Simulation summary

## BaCaSi in Pnma, No. 62, 300 K
r²SCAN results
frequency at 50% cumulative lattice thermal conductivity for 100 nm grains: 42 1/cm
frequency at 90% cumulative lattice thermal conductivity for 100 nm grains: 159 1/cm